Calculations on Cl2 H4 Y3 (space group P-3m1) with PBE yield a net magnetic moment μ of 0.00 μB/atom.

With HSE06, we obtain for Cs3 F4 Tl1 (space group Pm-3m) a net magnetic moment μ of 0.00 μB/atom.

Calculations on Au1 Ba1 Li1 Sb2 (space group P4/nmm) with PBE yield a net magnetic moment μ of 0.00 μB/atom.

With rev-vdW-DF2, we obtain for Ba2 Bi1 In1 O6 (space group Fm-3m) a net magnetic moment μ of 0.00 μB/atom.

Calculations on Br6 Ca1 Na1 Sc1 (space group P312) with r²SCAN+rVV10 yield a net magnetic moment μ of 0.00 μB/atom.

Calculations on potassium germanium iodide (space group Pna2_1) with r²SCAN+rVV10 yield a net magnetic moment μ of 0.00 μB/atom.

Calculations on Si12O23 (space group C2) with r2SCAN yield a net magnetic moment μ of 0.00 μB/atom.

Calculations on Li2 Pt1 Te1 (space group P6_3/mmc) with r²SCAN+rVV10 yield a net magnetic moment μ of 0.00 μB/atom.

Calculations on Na2SrZnSb2 (space group Pmn21) with r2SCAN yield a net magnetic moment μ of 0.00 μB/atom.

Calculations on Bi6 Br1 Ni1 (space group C2/m) with r²SCAN+rVV10 yield a net magnetic moment μ of 0.00 μB/atom.

With r2SCAN, we obtain for Al4CO4 (space group Cmc21) a net magnetic moment μ of 0.00 μB/atom.

Calculations on Rb1 Sb2 Te4 Tl1 (space group C2) with r²SCAN+rVV10 yield a net magnetic moment μ of 0.00 μB/atom.

With r2SCAN, we obtain for barium cyanamide (space group Pnnm) a net magnetic moment μ of 0.00 μB/atom.

Calculations on Ga3 Ge3 Rb1 Te2 (space group Amm2) with r2SCAN yield a net magnetic moment μ of 0.00 μB/atom.

With r2SCAN, we obtain for Ba1 Cs1 F3 (space group R-3) a net magnetic moment μ of 0.00 μB/atom.

Calculations on Ir3 S8 (space group R-3) with r2SCAN yield a net magnetic moment μ of 0.00 μB/atom.

With rev-vdW-DF2, we obtain for carbon tetrachloride (space group I-43m) a net magnetic moment μ of 0.00 μB/atom.

Calculations on Hg1 Rb1 S1 (space group I4/mmm) with r2SCAN yield a net magnetic moment μ of 0.00 μB/atom.

With r²SCAN+D4, we obtain for Bi3 Cl1 S2 Se2 (space group C2/m) a net magnetic moment μ of 0.00 μB/atom.

Calculations on Ge1 Pt1 Sr1 (space group P-6m2) with r2SCAN yield a net magnetic moment μ of 0.00 μB/atom.

With r²SCAN+rVV10, we obtain for Ag1 Cl2 K3 (space group P-3m1) a net magnetic moment μ of 0.00 μB/atom.

With r²SCAN+rVV10, we obtain for Cs2 Sn1 Te4 Zr1 (space group P2/c) a net magnetic moment μ of 0.00 μB/atom.

Calculations on Be2 P2 Zr1 (space group P-3m1) with r2SCAN yield a net magnetic moment μ of 0.00 μB/atom.

Calculations on Li1 O2 Ti1 (space group I4_1/amd) with PBEsol yield a net magnetic moment μ of 0.00 μB/atom.

With r2SCAN, we obtain for Co1 Sb2 Zr6 (space group P-62m) a net magnetic moment μ of 0.00 μB/atom.

With HSE06, we obtain for O4 Se1 Si1 Y2 (space group Pbcm) a net magnetic moment μ of 0.00 μB/atom.

With r2SCAN, we obtain for Cl1 Sn1 Te1 Tl1 (space group R3m) a net magnetic moment μ of 0.00 μB/atom.

Calculations on RbHgBr3 (space group R-3c) with r²SCAN+rVV10 yield a net magnetic moment μ of 0.00 μB/atom.

Calculations on Ba1 Bi1 Cl6 Na1 (space group P312) with r²SCAN+rVV10 yield a net magnetic moment μ of 0.00 μB/atom.

With r2SCAN, we obtain for B2 Ca3 N4 (space group R-3) a net magnetic moment μ of 0.00 μB/atom.

With r²SCAN+D4, we obtain for Hf1 I1 Sb1 (space group Pmmn) a net magnetic moment μ of 0.00 μB/atom.

Calculations on F6 Fe1 K1 Rb2 (space group Fm-3m) with r²SCAN+U (remark: the magnetic order is undecided) yield a net magnetic moment μ of 0.50 μB/atom.